DFT results

ZrNb3C3 in #160 was studied in HSE06, where its D(E) averaged from about 0.2 eV below to about 0.2 eV above EF equals 0.425 states/eV per atom.
Within PBEsol, Ba3Sr2SnS6 in #5 is found to have a formation energy per atom of -1.87 eV/atom.
Sr2PAt in R-3m was studied in PBEsol, where its volume equals 34.5 A^3/atom.
Sr3CaO4 in P-43m was studied in r2SCAN+D4, where its directionally averaged hole effective mass (harmonic mean) equals 2.451 m_0, its ω_max(Γ) of the simulation cell equals 437.4 cm-1 and its mixing energy relative to CaO and SrO in the F-43m structure equals 9.690 meV atom⁻¹.
monoclinic Ba2BiTaO6 (+2% (100) biaxial strain) was studied in r²SCAN, where its minimum optical phonon frequency ω_min at the Γ point (imaginary modes negative) equals -67.11 cm-1, its ε∞ (isotropic average) equals 5.159 and its n_avg (long-wavelength limit, mean over directions) equals 2.271.
CdPd5As in #123 was studied in SCAN (remark: doubtful: it includes the strain energy of another functional's geometry), where its formation energy per atom equals -0.44 eV/atom.
ordered Cd0.5Hg0.5Te in #31 was studied in WC, where its calculated bandgap equals 0.00 eV.
Within PET-OMat-S (machine-learned potential), Fe6MnPdB4 in #38 is found to have a volume of 9.5 A^3/atom.
Within HSE12, BeMg3TeS3 in #160 is found to have an average electron effective mass of 0.35 m_0.
RuAl2 in #139 (+2.25% axial strain in the [001] direction) was studied in PBEsol, where its volume equals 13.8 A^3/atom.
Within HSE12, SnGe2S6 in #15 (using the SnGe2Se6 cell parameters) is found to have a calculated Eg (direct) of 3.080 eV.
Within SevenNet-0 (machine-learned potential), YBi3O2S4 in Cm (remark: doubtful: the cell and its end members may not have kept one structure) is found to have a mixing energy relative to Bi2OS2 and Y2OS2 in the Ibam structure of 11.51 meV atom⁻¹.